First-principles data

formula; space group; system; functional; remark; overall reaction energy, normalized per atom removed [eV]
YF3(010) slab; -; reaction Y* + 3 F* + 2 SiI4(g) → Y vacancy + YFI2(g) + 2 SiFI3(g) at a top Y atom (originally bonded to 8 F), 1.66 nm² surface cell; RPBE//r2SCAN+rVV10; r2SCAN+rVV10 missed its lab check on which materials etch; 2.80
bulk CoO; Fm-3m; etch reaction CoO(s) + 2 HCl(g) + 2 PMe3(g) → CoCl2(PMe3)2(g) + H2O(g); RPBE//r2SCAN+rVV10; "only r2SCAN+rVV10 has a lab check's verdict; another spin state is close in energy"; -2.60
α-phase PdCl2(110); -; reaction Pd* + 2 Cl* + en(g) → Pd vacancy + PdCl2(en)(g) (en = ethylenediamine) at a top Pd atom (originally bonded to 4 Cl), 1.55 nm² surface cell; rev-vdW-DF2//r2SCAN+rVV10; not checked against measurements; 1.63
non-crystalline GaF3; -; reaction Ga* + 3 F* + Zn(C2H5)2(g) → Ga vacancy + GaF2(C2H5)(g) + ZnF(C2H5)(g) at a top Ga atom (originally bonded to 5 F), 1.39 nm² surface cell; r2SCAN+rVV10; "this method missed its lab check on which materials etch; one site of one small amorphous model"; 2.38
fluorinated m-ZrO2(-111) with 18.0 F/nm²; -; "reaction Zr* + 4 F* + C2H6(g) → Zr vacancy + ZrF3(C2H5)(g) + HF(g) at a top Zr atom (originally bonded to 6 F; already out on the surface, 6.4 Å from its lattice site), for a reconstructed variant of the surface, lateral cell area 1.33 nm²"; rev-vdW-DF2//r2SCAN+rVV10; "r2SCAN+rVV10 missed its lab check on which materials etch; the surface has many rebuilt forms, and lower ones may exist; the surface is metastable, as it has a lower form"; 4.39
Y2O3 bulk; Ia-3; etch reaction 1/2 Y2O3(s) + 3 HCl(g) + THF(g) → YCl3(THF)(g) + 1.5 H2O(g); r2SCAN+rVV10; -; -0.38
HfF4(-111) slab; -; reaction Hf* + 4 F* + 3 C2H6(g) → Hf vacancy + HfF(C2H5)3(g) + 3 HF(g) at a top Hf atom (originally bonded to 6 F), 1.78 nm² surface cell; ωB97M-V//r2SCAN+rVV10; r2SCAN+rVV10 missed its lab check on which materials etch; 10.27
SnF4(001) slab; -; reaction Sn* + 4 F* + 4 Si(CH3)3(OCH3)(g) → Sn vacancy + Sn(OCH3)4(g) + 4 SiF(CH3)3(g) at a top Sn atom (originally bonded to 6 F), 1.65 nm² surface cell; RPBE//r2SCAN+rVV10; r2SCAN+rVV10 missed its lab check on which materials etch; 0.47
CuBr(110) slab; -; reaction Cu* + Br* + Hhfac(g) → Cu vacancy + Cu(hfac)(g) + HBr(g) at a top Cu atom (originally bonded to 3 Br), 1.78 nm² surface cell; RPBE//r2SCAN+rVV10; "r2SCAN+rVV10 missed its lab check on which materials etch; the whole slab distorted, so it may not be the real surface"; 1.91
β-ZrF4(100) with one added ZrF4 unit; -; reaction Zr* + 4 F* + CO(g) → ZrF4(CO)(g) at the added Zr atom (originally bonded to 6 F), 1.54 nm² cell; rev-vdW-DF2//r2SCAN+rVV10; not checked against measurements; 1.07
non-crystalline HfOF2; -; reaction Hf* + 4 F* + 2 SiH4(g) → Hf vacancy + HfH2F2(g) + 2 SiH3F(g) at a top Hf atom (originally bonded to 6 F), 1.39 nm² surface cell; HSE06-D3(BJ)//r2SCAN+rVV10; "r2SCAN+rVV10 missed its lab check on which materials etch; one site of one small amorphous model"; 4.65
ScF3(100) (6-fold coordinated site); -; reaction Sc* + 3 F* + 3 HI(g) → Sc vacancy + ScI3(g) + 3 HF(g) at a top Sc atom (originally bonded to 6 F), 1.62 nm² surface cell; rev-vdW-DF2//r2SCAN+rVV10; "r2SCAN+rVV10 missed its lab check on which materials etch; includes a rearrangement of the surface; the vacancy's form may be peculiar to r2SCAN+rVV10"; 5.17
(01-12) surface of α-AlF3 at its hexacoordinate site; -; reaction Al* + 3 F* + 2 H2(g) → Al vacancy + AlH2F(g) + 2 HF(g) at a top Al atom (originally bonded to 6 F), 1.92 nm² surface cell; RPBE//r2SCAN+rVV10; r2SCAN+rVV10 missed its lab check on which materials etch; 6.41
CuCl2(001); -; reaction Cu* + 2 Cl* + 2 PF3(g) → Cu vacancy + CuCl2(PF3)2(g) at a top Cu atom (originally bonded to 4 Cl), 1.67 nm² cell; RPBE//r2SCAN+rVV10; "not checked against measurements; a lower magnetic state may exist; its electronic state is in doubt"; 0.92
MgCl2 bulk; R-3m; etch reaction MgCl2(s) + 2 Htfac(g) → Mg(tfac)2(g) + 2 HCl(g) (tfac = trifluoroacetylacetonate); rev-vdW-DF2//r2SCAN+rVV10; only r2SCAN+rVV10 has a lab check's verdict; 1.25
fluorinated α-Al2O3(0001), with 10.2 F per nm²; -; reaction Al* + 3 F* + Hacnac(g) → Al vacancy + AlF2(acnac)(g) + HF(g) (acnac = 4-iminopent-2-en-2-olate) at a top Al atom (originally bonded to 3 F and 3 O), in a rebuilt form of the surface, 1.37 nm² cell; HSE06-D3(BJ)//r2SCAN+rVV10; "r2SCAN+rVV10 missed its lab check on which materials etch; the surface has many rebuilt forms, and lower ones may exist"; 3.47
bulk LaCl3; P63/m; etch reaction LaCl3(s) + 2 C2H6(g) → LaCl(C2H5)2(g) + 2 HCl(g); ωB97M-V//r2SCAN+rVV10; only r2SCAN+rVV10 has a lab check's verdict; 9.15
InF3 bulk; R-3c; etch reaction InF3(s) + H2O(g) → InF2(OH)(g) + HF(g); r2SCAN+rVV10; -; 3.91
CrF3 bulk; R-3c; etch reaction CrF3(s) + 3 Hacac(g) → Cr(acac)3(g) + 3 HF(g); HSE06-D3(BJ)//r2SCAN+rVV10; only r2SCAN+rVV10 has a lab check's verdict; 1.12
La2O3 bulk; P-3m1; etch reaction 1/2 La2O3(s) + 3 HCl(g) + 2 NH3(g) → LaCl3(NH3)2(g) + 1.5 H2O(g); r2SCAN+rVV10; -; -1.78
CaF2(111) slab; -; reaction Ca* + 2 F* + 2 CO(g) → Ca vacancy + CaF2(CO)2(g) at a top Ca atom (originally bonded to 7 F), 1.52 nm² surface cell; HSE06-D3(BJ)//r2SCAN+rVV10; not checked against measurements; 5.77
fluorinated MgO(111), with 13.1 F per nm²; -; reaction Mg* + 2 F* + 2 HCl(g) → Mg vacancy + MgCl2(g) + 2 HF(g) at a top Mg atom (originally bonded to 3 O and 3 F), 1.22 nm² cell; ωB97M-V//r2SCAN+rVV10; r2SCAN+rVV10 missed its lab check on which materials etch; 6.55
FeF3 bulk; R-3c; etch reaction FeF3(s) + CH4(g) → FeF2(CH3)(g) + HF(g); rev-vdW-DF2//r2SCAN+rVV10; only r2SCAN+rVV10 has a lab check's verdict; 3.03
(111) surface of nickel with one adatom; -; reaction Ni* + 2 HCl(g) + 2 CO(g) → NiCl2(CO)2(g) + H2(g) at the added Ni atom (originally bonded to 3 Ni), 1.30 nm² surface cell; r2SCAN+rVV10; not checked against measurements; -2.25